Computed values

PBEsol+DMFT run on Fe7Ni in P4/mmm, Cu substituting for Ni, 1 in 4 finished: maximum long-time d-shell magnetic moment in the paramagnetic phase = 1.087 μ_B, maximum instantaneous local moment of a d shell = 2.068 μ_B
PBEsol+DMFT run on Ge2Ti, (0001) thin film, ca. 11 Å thick, outermost titanium exchanged for hafnium finished: maximum long-time d-shell magnetic moment in the paramagnetic phase = 0.114 μ_B, maximum instantaneous local moment of a d shell = 1.635 μ_B, quasiparticle mass renormalisation = 1.060
PBEsol+DMFT run on α-FeMoO4, substitutional bismuth impurity at the iron site (BiFe) (site 1 of 2), on 1 of 4 sublattice sites finished: maximum long-time d-shell magnetic moment in the paramagnetic phase = 3.842 μ_B, maximum instantaneous local moment of a d shell = 3.877 μ_B
PBEsol+DMFT run on tetragonal NiPt9Si5 in #119, neutral hydrogen at an interstitial site (H_{i}), 30-atom simulation cell finished: maximum long-time d-shell magnetic moment in the paramagnetic phase = 0.090 μ_B, maximum instantaneous local moment of a d shell = 0.983 μ_B
PBEsol+DMFT run on rhombohedral Co2Ga4IrNi in #166 finished: maximum long-time d-shell magnetic moment in the paramagnetic phase = 0.433 μ_B, maximum instantaneous local moment of a d shell = 1.417 μ_B, quasiparticle mass renormalisation = 1.625
PBEsol+DMFT run on cubic MnS4Y2 in #227 finished: maximum long-time d-shell magnetic moment in the paramagnetic phase = 4.745 μ_B, maximum instantaneous local moment of a d shell = 4.772 μ_B
PBEsol+DMFT run on anti-CdI2-type OTi2, substitutional gadolinium impurity at the titanium site (GdTi), on 1 of 18 sublattice sites finished: maximum long-time d-shell magnetic moment in the paramagnetic phase = 0.100 μ_B, maximum instantaneous local moment of a d shell = 1.583 μ_B
PBEsol+DMFT run on tetragonal CoPt2 in #141, (001) surface plane, t_film = 17.2 Å finished: maximum long-time d-shell magnetic moment in the paramagnetic phase = 1.908 μ_B, maximum instantaneous local moment of a d shell = 2.034 μ_B
PBEsol+DMFT run on trigonal AlCo4W in #164 finished: maximum long-time d-shell magnetic moment in the paramagnetic phase = 0.389 μ_B, maximum instantaneous local moment of a d shell = 1.480 μ_B
PBEsol+DMFT run on CaCo2Si2, (100) thin film, with a thickness of about 10 Å finished: maximum long-time d-shell magnetic moment in the paramagnetic phase = 0.315 μ_B, maximum instantaneous local moment of a d shell = 1.365 μ_B, quasiparticle mass renormalisation = 1.364
PBEsol+DMFT run on phi-Al10Mn3, substitutional silver impurity at the manganese site (AgMn), on 1 of 6 sublattice sites finished: maximum long-time d-shell magnetic moment in the paramagnetic phase = 0.865 μ_B, maximum instantaneous local moment of a d shell = 2.072 μ_B
PBEsol+DMFT run on tetragonal AgAl4CoNi2 in #123, neutral missing cobalt atom (VCo), 32-atom simulation cell finished: maximum long-time d-shell magnetic moment in the paramagnetic phase = 0.245 μ_B, maximum instantaneous local moment of a d shell = 1.331 μ_B